substitutional N on the O site in amorphous Ga-Zn-O (Ga:Zn = 1:5), mean over 5 sites with 4 Zn around the replaced O | DFT-HSE06 (remark: a learned potential made the glass; not checked against measurements, and a related check on crystals missed; a single hole may be bound too weakly) | (0/+1) defect level below the bottom of the conduction band 1.26 eV | (-1/0) defect level below the bottom of the conduction band 1.00 eV | (0/+1) defect level above the top of the valence band 1.27 eV | (-1/0) defect level above the top of the valence band 1.52 eV